DFT results

ωB97M-V//r2SCAN+rVV10 gives the reaction Cl* + Hf(MeCp)2Me(OMe) → OMe* + Hf(MeCp)2MeCl (Hf(MeCp)2Me(OMe) = methoxo(methyl)bis(methylcyclopentadienyl)hafnium) on chlorinated m-HfO₂(-111) (2.3 terminal Cl/nm², 6.9 bridging Cl/nm²) (1.31 nm² surface unit cell) (remark: not checked against measurements; includes the strain of a crowded layer) a ΔEr for forming the adsorbed products from the non-interacting reactants of -1.08 eV, an overall reaction energy, separated reactants to separated products of -0.35 eV and a desorption energy of the gaseous by-product of 0.74 eV.

transition-state theory on optB88-vdW//r2SCAN+rVV10 gives the reaction C6H11O* + H* → C6H12O at a full inhibitor layer of 3-hexyne (bound by hexyne + H* → C6H11*; 3.1 per nm²) on O-terminated TiN(111) with 1 ML O on the sites of the next N layer and H on 1/3 of the O atoms (1.62 nm² surface unit cell) (remark: r2SCAN+rVV10 missed its lab check on layers' densities and losses) an Arrhenius activation energy of the forward reaction at 250 °C of 1.63 eV, a log10 of the forward rate coefficient in s⁻¹ at 250 °C of -2.6, a base-10 logarithm of the reverse rate coefficient in s⁻¹ at 250 °C of 11.5, an activation energy from the local Arrhenius slope for gaseous product desorption at 250 °C of 1.00 eV and a common logarithm of k_des in s⁻¹ for the volatile product at 250 °C of 9.0.

transition-state theory on rev-vdW-DF2//r2SCAN+rVV10 predicts that the reaction C6H5* + H2O → C6H6 + OH* at a full inhibitor layer of C6H6 (bound by C6H6 → C6H5* + ½ H2; 2.7 per nm²) on clean tungsten (110) surface (1.48 nm² supercell, gas pressure 10 Pa) (remark: r2SCAN+rVV10 missed its lab check on layers' densities and losses) has a base-10 logarithm of the reverse rate coefficient in s⁻¹ at 250 °C of 8.6, an activation energy from the local Arrhenius slope for gaseous product desorption at 250 °C of 1.12 eV, a common logarithm of k_des in s⁻¹ for the volatile product at 250 °C of 7.0 and a log10 of the reactive sticking probability at 250 °C of -3.8.

transition-state theory on rev-vdW-DF2//r2SCAN+rVV10 gives bis(ethylcyclopentadienyl)ruthenium adsorbed on a full inhibitor layer of phenol (bound by phenol → C6H5O* + ½ H2; 2.5 per nm²) on clean ruthenium (0001) surface (1.57 nm² supercell, gas pressure 10 Pa) (remark: not checked against measurements; with estimated vibrations) a log10(θ) at adsorption-desorption equilibrium for the intact molecule, 250 °C, reactions ignored of -7.2.